Computed values

BiIn2Pd8 (Cmmm), cadmium dopant on an indium site (Cd(In)), 1 of 6 replaced
functional: HSE06
energy of substitution: 0.94 eV

fcc iron (Fm-3m), substitutional cadmium (Cd(Fe)), 1 of 27 replaced
functional: PBEsol
remark: doubtful
energy of substitution: 1.72 eV

KBiSSe (R3m), (11-20) surface, 6.2 Å film
functional: r2SCAN+rVV10
electron affinity χ: 3.34 eV

Sn5Ge7 (P3)
functional: LDA
density of states within about 0.4 eV of the Fermi energy: 0.127 states/eV per atom

Ti5V3C2N2 (Cm)
functional: PET-OMat-S (machine-learned potential)
remark: without LO-TO splitting
highest optical phonon frequency at Γ: 722 cm-1

β-WB (Cmcm), P substituting for B, 12.5% P
functional: r2SCAN+SOC
density of states within about 0.4 eV of the Fermi energy: 0.354 states/eV per atom

scandium(III) sulfide (Sc2S3), selenium dopant on a sulfur site (Se(S)) (3-fold site) in a sheet, 1 of 21 replaced
functional: HSE06
remark: doubtful: it includes the strain energy of another functional's geometry
energy of substitution: 0.31 eV

InZnLa2 (P4/mmm), (110) facet, 10.6 Å thick layer
functional: rev-vdW-DF2
remark: doubtful: the cells may differ in a second way, such as a distortion that only some of them made, so their differences needn't come from the stated change
density of states within about 0.2 eV of the Fermi energy: 0.913 states/eV per atom

CdNaSbS3 (C2/c)
functional: SOGGA
volume per atom: 21.9 Å³ per atom

PtLuP (P-6m2), (11-20) facet, 6.1 Å thick layer
functional: HSE12s+SOC
computed E_gap: 0.00 eV

GaCd2LiSe4 (I-4), zinc dopant on a lithium site (Zn(Li)), 1 of 4 replaced
functional: optB88-vdW
remark: doubtful: it includes the strain energy of another functional's geometry
energy of substitution: 1.84 eV

Ga3InMg4Ba2 (P-4m2), germanium dopant on an indium site (Ge(In)), 1 of 4 replaced
functional: r2SCAN
lattice constant a: 4.788 angstrom
unit cell dimension c: 11.65 angstrom
mean dopant–neighbour distance over the 4 closest atoms: 2.716 angstrom
volumetric strain based on volume per atom: -0.910 %

TlLiCl4 (C2/m), neutral chlorine vacancy (V(Cl)) (next to 2 Li and 1 Tl), calculated in a cell of 36 atoms
functional: DSH
remark: doubtful
computed widest band gap in the vicinity of the Fermi level: 2.060 eV
computed HOMO-LUMO gap: 2.060 eV
net spin magnetisation per cell: 1 μ_B
maximum spin magnetic moment on a single atom: 0.400 μ_B

TaWCo9Cu (R3m), Zr substituting for Ta, 1 in 4
functional: SevenNet-l3i5 (machine-learned potential)
energy of substitution: 0.33 eV

YZr4N4 (I4/m), C substituting for N, 1 in 16
functional: MACE-MPA-0 (machine-learned potential)
energy of substitution: 1.69 eV

MgCdZnTe3, (010) film, about 9 Å thick (on the ordered crystal's own axes), with S for the outermost Te
functional: PBEsol
average nearest-neighbor distance ⟨dNN⟩: 2.451 angstrom
out-of-plane distance between the outermost atoms: 6.187 angstrom
nearest-neighbor distance between a substituted site and the rest of the film: 2.282 angstrom

HfCoIn5 (P4/mmm)
functional: N12
density of states within about 0.4 eV of the Fermi energy: 0.497 states/eV per atom

PtHfSi2 (Pmn21), (010) facet, 17.1 Å thick layer
functional: PBEsol
E_surf: 2.02 J m-2

Bi2Ba2O2Te3 (C2/m)
functional: PBEsol
remark: doubtful
conduction-band effective mass: 0.23 m₀

TiLaGe (P4/nmm), (100) facet, 4.1 Å thick layer
functional: PBEsol
average nearest-neighbor distance ⟨dNN⟩: 2.734 angstrom
slab thickness d between the centres of the outermost atoms: 2.457 angstrom
closest atom–atom distance: 2.627 angstrom

Sc4Ga2O (I4/mmm)
functional: PBEsol
density of states within about 0.2 eV of the Fermi energy: 0.557 states/eV per atom
Voigt–Reuss–Hill shear modulus: 51.60 GPa
Hill Young's modulus EH: 130.8 GPa
second-order elastic constant C11: 203.0 GPa
second-order elastic constant C12: 52.04 GPa
second-order elastic constant C13: 45.23 GPa

Cd5MgSeTe5 (Pm), phosphorus dopant on a selenium site (P(Se)), 1 of 4 replaced
functional: r2SCAN
energy of substitution: 2.24 eV

Pt2TaSi3 (Pmc21), (110) facet, 10.0 Å thick layer
functional: PBEsol
workfunction: 4.87 eV

Ru8Si3Ge9 (P1)
functional: PET-MAD-S 1.6 (machine-learned potential)
remark: doubtful: the cells may differ in a second way, such as a distortion that only some of them made, so their differences needn't come from the stated change
formation energy per atom: -0.38 eV/atom

YCaSeS (R3m)
functional: r2SCAN+D3(BJ)-ATM+SOC
density of states within about 0.4 eV of the Fermi energy: 0.346 states/eV per atom

In3AlLa4O4 (I4mm)
functional: PBEsol
formation energy per atom: -2.09 eV/atom

PdZr2H2 (I4/mmm), (100) facet, 7.9 Å thick layer
functional: HSE12s+SOC
density of states within about 0.2 eV of the Fermi energy: 0.660 states/eV per atom

MgZr2N3 (Pnma), (001) surface, 14.3 Å film
functional: r2SCAN
density of states within about 0.2 eV of the Fermi energy: 0.215 states/eV per atom

Pb2O3, (001) film, about 9 Å thick, with Ge for the outermost Pb
functional: PBEsol
computed direct band gap: 0.284 eV

CaSb3 (C2/m), neutral oxygen at an interstitial site (O(i)), calculated in a cell of 32 atoms
functional: r2SCAN+D3(BJ)-ATM
remark: doubtful: the cells may differ in a second way, such as a distortion that only some of them made, so their differences needn't come from the stated change
density of states within about 0.4 eV of the Fermi energy: 0.124 states/eV per atom

CuAgLaGe2 (I-4m2)
functional: r2SCAN+D3(BJ)-ATM+SOC
remark: doubtful: it includes the strain energy of another functional's geometry
formation energy per atom: -0.53 eV/atom

LaCa2SbO6 (P21/c)
functional: HSE06
computed E_gap: 5.42 eV